r²SCAN+rVV10 run on initially bare Si-Co-Si-trilayer-terminated CoSi₂(111) after adsorption of 0.9 Br per nm², surface area of 1.10 nm² per cell finished: number of broken back bonds in the cell = 0
r²SCAN+rVV10 run on initially bare TiO₂-terminated tetragonal SrTiO₃(001) surface with 2 F in place of each of 2.5 O per nm², surface area of 1.21 nm² per cell finished: number of broken back bonds in the cell = 0
r²SCAN+rVV10 run on initially bare bixbyite Y2O3(111), after adsorbing 1.5 HBr per nm², 1.94 nm² cell finished: number of broken back bonds in the cell = 0
r²SCAN+rVV10 run on TiSi₂(C54)(001), rearranged from the bare surface, at 5.1 adsorbed I per nm², surface area of 1.57 nm² per cell (remark: a rebuilt layer, which a real surface needn't reach) finished: number of broken back bonds in the cell = 15
r²SCAN+rVV10 run on initially bare amorphous InGaZnO4, after adsorbing 6.0 HBr per nm², 1.16 nm² cell (remark: a rebuilt layer, which a real surface needn't reach; one patch of a glass that a learned potential made) finished: number of broken back bonds in the cell = 8
r²SCAN+rVV10 run on a rearranged form of fluorinated monoclinic HfO2(-111), with F, after adsorbing 6.1 HF per nm², 1.31 nm² cell (remark: a rebuilt layer, which a real surface needn't reach) finished: number of broken back bonds in the cell = 14
r²SCAN+rVV10 run on GaN(101̄0) terminated by one NH₂ per top Ga and one H per top N, loaded with 8.1 HF/nm², surface area of 0.99 nm² per cell finished: number of broken back bonds in the cell = 0
r²SCAN+rVV10 run on a rearranged form of hydroxylated hexagonal La2O3(0001), with OH, after replacing 2.5 OH per nm² by Cl, 1.20 nm² cell (remark: a rebuilt layer, which a real surface needn't reach) finished: number of broken back bonds in the cell = 3